Computed values

| Crystal | Symmetry | System | Method | Remark | Result |
|---|---|---|---|---|---|
| LiAuSn | - | slab model of the (10$\bar{1}$0) surface, about 8 Å thick, with Mg for the outermost Sn | DFT-PBE | - | DOS within ~0.2 eV of E$_F$ 0.361 states/eV per atom |
| L10 MnGa | No. 123 | under +1.5% of biaxial strain in the (001) plane | AM05 | - | DOS within ~0.4 eV of E$_F$ 0.556 states/eV per atom; spin polarization near the Fermi level -35.57 %; highest spin moment of any atom 2.395 μ_B |
| Y$_2$Sc$_3$N$_5$ | No. 12 | O incorporated on the N sublattice (next to 3 Sc and 3 Y), 1 in 15 | DFT (LDA) | - | calculated E$_{LUMO}$ − E$_{HOMO}$ 0.000 eV |
| Ti$_2$Pt$_2$AlAs | No. 31 | - | PET-OMAD-S (machine-learned potential) | - | modulus of rigidity (Hill average) 62.42 GPa; Young's modulus (Voigt–Reuss–Hill average) 166.4 GPa |
| NbW$_2$Mo$_3$ | No. 35 | (010) slab, 6.8 Å film | DFT-PBE | - | avg. NN distance r$_{NN}$ 2.705 Å; separation of the film's two opposite outermost atomic planes 4.693 Å; shortest nearest-neighbor distance 2.666 Å |
| Ta$_3$Nb$_4$VC$_6$N$_2$ | No. 8 | - | RPBE | - | calculated bandgap 0.00 eV |
| AlBP$_2$ | No. 12 | - | PBE+D3 | - | DOS within ~0.2 eV of E$_F$ 0.071 states/eV per atom |
| Sc$_2$AlN$_3$ | No. 36 | - | DFT-PBE | doubtful: it includes the strain energy of another functional's geometry | ΔH$_f$ -1.59 eV per atom |